We ran rev-vdW-DF2 on Si(CH3)3(N(CH3)2) on Mo(110) and found that its zero-point energy change on adsorption is -0.01 eV, its net Bader charge on the adsorbate is -0.10 e, its work function change on adsorption (one adsorbate per 1.12 nm²) is -1.31 eV and its highest harmonic wavenumber of the adsorbate is 3025 cm-1.

When the reaction ZnCl* + H* → Zn* + HCl* on Ir(111) is calculated with RPBE//rev-vdW-DF2 (remark: this method puts whole depositions too far uphill), the reaction energy (each species adsorbed separately) is 1.66 eV.

When the reaction [C4H7O]H* + RuO4 → [C4H7O]ORuO2(OH)* at a full inhibitor layer of butanal (bound by butanal → C4H8O*; 0.9 per nm²) on amorphous Si3N4 with 4.3×10¹⁴ cm⁻² NH2 and 4.3×10¹⁴ cm⁻² NH (1.16 nm² cell) is calculated with HSE06-D3(BJ)//r²SCAN+rVV10 (remark: not checked against measurements; its edge-sharing tetrahedra may be unusually reactive; one patch of a glass that a learned potential made; the slab has a lower form), the reaction energy (from the separated reactants to the adsorbed products) is -2.75 eV.

We ran r²SCAN+rVV10 on Mo(CO)6 adsorbed on a full inhibitor layer of CF3COOH (bound by CF3COOH + OH* → C2O2F3* + H2O; 3.4 per nm²) on amorphous SiO2 with 4.1 OH per nm² (1.45 nm² cell) (remark: not checked against measurements; one patch of a glass that a learned potential made; the slab has a lower form) and found that its molecular adsorption energy (negative if bound) is -0.62 eV.

When a Si dangling bond (backed by three Si, a centre of the Pb family) near the interface of SiO2/Si(111) (0.9 Å into the Si from interface 2, Fermi level at the VBM of Si, against H2 molecules) is calculated with r²SCAN (remark: one site in one model; not checked against measurements), the formation energy from the H-passivated site (charge +1) is 1.29 eV, the formation energy from the H-passivated site (charge 0) is 1.14 eV and the formation energy from the H-passivated site (charge -1) is 1.82 eV.

We ran B2GP-PLYP-D3(BJ)//ωB97X-D3(BJ) on gaseous WO2(OEt)2 (name: diethoxodioxotungsten) (remark: not checked against measurements) and found that its adiabatic ionization energy is 9.94 eV, its adiabatic electron affinity is 0.67 eV and its anion vertical detachment energy is 1.83 eV.

When the jump of one solute Si atom into a neighboring Ru vacancy in Ru (space group P63/mmc) (2.7 Å jump with fractional vector 1, 1, 0) is calculated with LAK + a wind-force scattering model (remark: the same calculation in r2SCAN missed its lab check; its sign is often wrong in transition metals), the electron-wind coefficient K, the wind's effective charge times the resistivity (negative if pushed along the electron flow) (current along the jump) is 100 μΩ cm.

When one CO molecule in organosilicate glass (SiCOH) with CH2 as a quarter of its bridges (modelled as Si32C16O48H32) (at one cell's bottleneck, in a ring of 12 Si, 3 C and 9 O atoms, centred 1.73 Å from the nearest atom of the undisturbed glass, closest contact C to H 2.29 Å) is calculated with r²SCAN+rVV10 (remark: not checked against measurements; the glass is a bond-switching model), the barrier to permeation (highest point of the easiest path through the glass, relative to the free gas) is 0.13 eV, the barrier to diffusion (highest point of the easiest path through the glass, relative to the lowest site) is 0.41 eV and the zero-point correction to the barrier to permeation is 0.03 eV.

When the H interstitial in InP (charge +1, no free-carrier scattering, 1e20 defects/cm³) is calculated with PBEsol (partly with r²SCAN force constants) + T-matrix and Boltzmann transport (remark: the same calculation in r2SCAN missed its lab check on dopants that give free carriers; the defect's scattering is probably a little low; rough, as an atom is too loosely held to be harmonic), the lattice thermal conductivity at 300 K (with only the defect's force-constant change, as if it had no mass) is 17.1 W/(m K).

When Si-O bond breaking (Ga silicate cluster: Si(OH)3-OGa(OH)2(H2O), etchant: HF, solvent: water) (3 further explicit waters, etchant at 1 mol/L, associative path) is calculated with r²SCAN-D4/SMD//B3LYP-D4 (remark: this method missed its lab check; includes the metal's uptake of water; the metal may hold too few waters; forms with a further bridge, which can be much lower, were left out), the Gibbs energy of the reactant complex relative to the separated reactants (25 °C) is -21.0 kJ/mol, the Gibbs energy of the first transition state relative to the separated reactants (Si-F forms, 25 °C) is 18.6 kJ/mol, the Gibbs energy of the first intermediate relative to the separated reactants (adduct, 25 °C) is 14.6 kJ/mol, the Gibbs energy of the second transition state relative to the separated reactants (2 H transfers, 25 °C) is 23.8 kJ/mol, the Gibbs energy of the second intermediate relative to the separated reactants (adduct, 25 °C) is -5.8 kJ/mol and the Gibbs energy of the third transition state relative to the separated reactants (Si-O breaks, 25 °C) is 12.2 kJ/mol.

When MoCl5 adsorbed on a full inhibitor layer of HCOOH (bound by HCOOH + OH* → CHO2* + H2O; 4.5 per nm²) on non-crystalline Al2O3 with 7.2 surface OH groups per square nanometer (1.11 nm² cell, gas at 10 Pa) is calculated with transition-state theory on r²SCAN+rVV10 (remark: not checked against measurements; one patch of a glass that a learned potential made; the slab has a lower form; with estimated vibrations), the log10 of the equilibrium fractional coverage by the intact molecule, ignoring reactions (400 °C) is -4.5.

We ran PW6B95-D3(BJ)//ωB97X-D3(BJ) on the gas-phase oxidative-addition pathway from IrCl(CO)2 + Si2H6 to Ir(SiH3)2Cl(CO)2 (remark: the same calculation in ωB97M-V missed its lab check on transition metals' reaction enthalpies) and found that its reaction enthalpy at 298 K is -152.1 kJ/mol.

We ran r²SCAN on wurtzite AlN with 33.3% In on the cation sublattice ((0001) film at -1% biaxial strain, one quasi-random Al32In16N48 cell) (remark: not checked against measurements) and found that its longitudinal sound speed along c at open circuit is 8.61 km/s.

When the mean line of the regular Si atoms inside the amorphous SiO2 on the channel's upper face in a stack of Si(001)/SiO2/HfO2 stack is calculated with HSE06 ΔSCF (remark: one small model of the interface; includes this model's interface dipole), the core-level Si 2p binding energy (from the valence band maximum of Si, calibrated to one measured line) is 102.87 eV.

When an extra Ir atom adsorbed on the terminating Ir/Si layer of MnP-type IrSi(010) (ideal cut) is calculated with r²SCAN (remark: this method missed its lab check on pure metals' adatoms; the perfect crystal would probably distort at 0 K; may include the magnetism of the slab's underside; uses lower magnetic states in which it wasn't relaxed; this ideal face wouldn't be stable in equilibrium; the crystal distorts easily, so it may depend on the cell), the migration barrier (along [100]) is 1.30 eV.

We ran ωB97M-V//ωB97X-D3(BJ) on the dissociation of CHFBrI into CHFBr and I in the gas phase (remark: not checked against measurements) and found that its bond dissociation energy at 0 K is 2.04 eV.